We ran r²SCAN on Ba2La3As4 in R-3m and found that its enthalpy of formation is -1.57 eV/atom.
When CaFeO(PO4) in P21/c is calculated with r²SCAN, the enthalpy of formation is -2.56 eV/atom.
When Mo2Fe2KO10H3 in C2/m is calculated with r2SCAN+U, the enthalpy of formation is -1.73 eV/atom.
When MnLi3Cl6 in C2/m is calculated with r2SCAN+U, the enthalpy of formation is -1.69 eV/atom.
We ran GGA-PBE on AlPd6Ge2 in P-62m and found that its enthalpy of formation is -0.60 eV/atom.
We ran GGA-PBE on UBaRbTe3 in C2/m and found that its enthalpy of formation is -1.13 eV/atom.
We ran r²SCAN on disodium metasilicate (Na2SiO3) in Cmc21 and found that its enthalpy of formation is -2.56 eV/atom. Experiment gives it a formation enthalpy of -1518 kJ/mol (orthorhombic, 298 K).
When Au2Se in Pn-3m is calculated with r2SCAN+rVV10, the enthalpy of formation is 0.11 eV/atom.
We ran r2SCAN+U on MoCoCl6 in C2 and found that its enthalpy of formation is -1.06 eV/atom.
We ran r2SCAN+rVV10 on 1T-NiLi2O2 and found that its enthalpy of formation is -1.68 eV/atom.
We ran r²SCAN on Ag6Cr2O9 in P-3m1 and found that its enthalpy of formation is -0.95 eV/atom.
When PtRh3V2Ge2 in P-4m2 is calculated with GGA-PBE, the enthalpy of formation is -0.45 eV/atom.
When GdCaI5 in P1 is calculated with r²SCAN, the enthalpy of formation is -1.59 eV/atom.
When HgGaCl4 in C2/m is calculated with rev-vdW-DF2, the enthalpy of formation is -1.03 eV/atom.
We ran r²SCAN on CaZnSn in F-43m and found that its enthalpy of formation is -0.53 eV/atom.
We ran r²SCAN on Eu2Pd5AuH in Ima2 and found that its enthalpy of formation is -0.59 eV/atom.